First-principles data

ZrCo2Si2 (space group I4/mmm), (001) surface by r²SCAN (remark: on the Zr side of (001), nearest to Zr) => dissociative chemisorption energy of CH4 with fragments on neighbouring sites at the r²SCAN level -0.14 eV
YCuPb (space group P63mc), (10-12) surface by r²SCAN (remark: on the Cu side of (10−12), nearest to Cu) => dissociative chemisorption energy of CH4 with fragments on neighbouring sites at the r²SCAN level -1.06 eV
LaHfN2 (0001) surface (space group R-3m) by r²SCAN => dissociative chemisorption energy of CH4 with fragments on neighbouring sites at the r²SCAN level -0.12 eV
NdNi2Sb2 (space group Pnma), (100) surface by r²SCAN (remark: on (100), nearest to Ni) => dissociative chemisorption energy of CH4 with fragments on neighbouring sites at the r²SCAN level 1.28 eV
PrCo2P2 (space group I4/mmm), (001) surface by r²SCAN (remark: on (001), nearest to P and Pr) => dissociative chemisorption energy of CH4 with fragments on neighbouring sites at the r²SCAN level 0.32 eV
Ni2RhZn2 (100) surface (space group Cmmm) by r²SCAN (remark: on (100), next to Rh) => dissociative chemisorption energy of CH4 with fragments on neighbouring sites at the r²SCAN level 0.27 eV